Calculated properties

Calculations on Mg3PdCu [P213] with r2SCAN+rVV10 yield a ΔE$_f$ of -0.26 eV/atom.

With DFT (r2SCAN), we obtain for Cu2MgSnTe4 [I-42m] a ΔE$_f$ of -0.39 eV/atom.

With r2SCAN+U, we obtain for Ba15SrCu8O24 [C2] a ΔE$_f$ of -2.25 eV/atom.

Calculations on NiAsO$_3$ [P1] with hybrid DFT (HSE06) yield a ΔE$_f$ of -1.34 eV/atom.

With DFT (LDA), we obtain for B2 PdBe [Pm-3m] a ΔE$_f$ of -0.63 eV/atom.

With DFT (r2SCAN), we obtain for ScNi$_2$Ge [Fm$\bar{3}$m] a ΔE$_f$ of -0.54 eV/atom.

Experiment gives Cu2S (orthorhombic) a formation enthalpy of -79.5 kJ/mol, or -0.275 eV/atom (298 K). With r2SCAN+rVV10, we obtain for tetragonal Cu$_2$S a ΔE$_f$ of -0.20 eV/atom.

With DFT (r2SCAN), we obtain for Sc8As3Se5 [I4/mmm] a ΔE$_f$ of -1.77 eV/atom.

With DFT (r2SCAN), we obtain for Pb$_2$SiSe$_4$ [P2$_1$/c] a ΔE$_f$ of -0.63 eV/atom.

Calculations on TlBi3Si6O18 [P3] (no spin) with r2SCANh yield a ΔE$_f$ of -2.36 eV/atom.

Calculations on Zr$_6$NiSn$_2$ [P$\bar{6}$2m] with DFT (r2SCAN) yield a ΔE$_f$ of -0.48 eV/atom.

With r2SCAN+U, we obtain for CrUO$_4$ [Pbcn] a ΔE$_f$ of -3.05 eV/atom.

Calculations on Cu$_2$ZnGeTe$_2$S$_2$ [C2] with hybrid DFT (HSE06) yield a ΔE$_f$ of -0.39 eV/atom.

With r2SCANh, we obtain for ordered Sn$_{0.875}$Ge$_{0.125}$O$_2$ [C2] a ΔE$_f$ of -1.82 eV/atom.

With r2SCAN+rVV10, we obtain for ScCuGe [P$\bar{6}$2m] a ΔE$_f$ of -0.72 eV/atom.

Calculations on Mg$_4$HfN$_4$ [P$\bar{1}$] with DFT (r2SCAN) yield a ΔE$_f$ of -1.15 eV/atom.

Calculations on Al$_3$BC [P6$_3$cm] with DFT (r2SCAN) yield a ΔE$_f$ of -0.21 eV/atom.

Calculations on Zn$_4$V$_2$O$_9$ [P2$_1$] with DFT (r2SCAN) yield a ΔE$_f$ of -2.07 eV/atom.

Calculations on Mg$_4$Mo$_2$O$_9$ [P$\bar{3}$c1] (no spin) with hybrid DFT (HSE06) yield a ΔE$_f$ of -2.35 eV/atom.

With DFT (r2SCAN), we obtain for Y$_2$Cd [P6$_3$/mmc] a ΔE$_f$ of -0.25 eV/atom.

Calculations on SrCaYBiO$_6$ [P$\bar{1}$] with DFT (r2SCAN) yield a ΔE$_f$ of -2.66 eV/atom.

With DFT (r2SCAN), we obtain for Rb$_2$TiTeO$_6$ [Fm$\bar{3}$m] a ΔE$_f$ of -1.98 eV/atom.

With r2SCAN+rVV10, we obtain for ordered LiIn$_{0.5}$Al$_{0.5}$S$_2$ [I$\bar{4}$] a ΔE$_f$ of -1.30 eV/atom.

With r2SCAN+rVV10, we obtain for AgV$_2$Se$_4$ [P3m1] a ΔE$_f$ of -0.69 eV/atom.